Calculated properties

Task: estimate the DFT (r2SCAN) result for YNiB₂ (space group Pnma).
Answer: ΔEf -0.49 eV per atom

Q: What does DFT (r2SCAN) give for TaNiGa (space group F4̄3m)?
A: The ΔEf is -0.39 eV per atom.

Q: What does r2SCAN+rVV10 give for LiGa3SnP4 (space group P3m1)?
A: The ΔEf is -0.44 eV per atom.

Task: estimate the r2SCANh result for BiTiTaO₆ (space group Pna2₁).
Answer: ΔEf -2.72 eV per atom

Q: What does DFT (r2SCAN) give for Nb₈MoC₉ (space group P3̄1m)?
A: The ΔEf is -0.55 eV per atom.

Q: What does DFT (r2SCAN) give for NaSrCa2Nb4O12 (space group Pmmn)?
A: The ΔEf is -3.01 eV per atom.

Task: estimate the DFT (r2SCAN) result for Pr₈Ni₄O₁₇ (space group C2).
Answer: ΔEf -2.81 eV per atom

Task: estimate the DFT (r2SCAN) result for DyGaSn (space group P6₃/mmc).
Answer: ΔEf -0.54 eV per atom